compound, symmetry, case, method, result
MgZnSe2, Cm, "Se vacancy, site 2a at 0.93 0 0.32, in the growth that favours it most", r²SCAN+rVV10 with HSE06 band edges, energy of defect formation with the Fermi level at the gap centre 2.22 eV
yttrium zirconium oxide (Y3ZrO6), R-3, "(21-31) slab, O-terminated, with Zr beneath, from the bulk band edges", r2SCAN, ionisation energy 2.77 eV
barium tin oxide (Ba3Sn2O7), Cmmm, "(010) slab, O-terminated, with Ba beneath, from the bulk band edges", r²SCAN+rVV10, ionisation energy 3.82 eV
zinc rhodium selenide (ZnRh2Se4), Fd-3m, Mn_{Rh}, r²SCAN with HSE06 band edges, FWHM at room temperature of the luminescence from electron capture by a centre of charge +1 0.18 eV